Formula  Space group  System  Functional  Remark  Result
monoclinic La3Tl3Se2STe3  Cm  -  DFT (PBEsol)  -  computed bandgap energy 1.23 eV
tetragonal lanthanum copper telluride (LaCuTe)  P4/nmm  -  r2SCAN meta-GGA  -  enthalpy of formation -0.83 eV per atom
monoclinic GeSi3C3Sn  Cm  +1% equibiaxial strain in (010)  DFT (PBEsol)  -  volume 14.0 Å^3/atom
BeZn3Se4  I-42m  -  r2SCAN meta-GGA  -  enthalpy of formation -0.86 eV per atom
SrFeOsO6  P312  -  HSE06 hybrid DFT  doubtful  largest local magnetic moment (spin contribution) 2.271 μ_B
tetragonal K2TaSBr5  I4mm  -  DD-r2SCANH  -  computed direct band gap 3.848 eV
rhombohedral Li8SF6  R-3  -  r2SCAN meta-GGA  -  volume 10.5 Å^3/atom
cubic zirconium manganese cobalt germanide (ZrMnCoGe)  F-43m  -  r2SCAN meta-GGA  -  hole eff. mass (directional harmonic avg.) 0.424 m_0
monoclinic palladium cobalt silicide (PdCoSi2)  P2_1  -  r2SCAN meta-GGA  -  enthalpy of formation -0.32 eV per atom
rhombohedral francium potassium bromide (FrKBr2)  R-3m  -  TASK  -  computed direct band gap 7.194 eV
AgSO3  P21/m  -  r2SCAN meta-GGA  -  density 4.986 g/cm3; mean NN distance 1.708 Å; cell parameter along the b axis 6.595 Å; cell length c 6.614 Å; angle between the a and c axes of the conventional cell 95.17 °; first-shell ⟨d⟩ at the S site 1.723 Å
tetragonal yttrium vanadium oxide (YVO4)  P4/nbm  -  DFT (PBEsol)  -  enthalpy of formation -3.05 eV per atom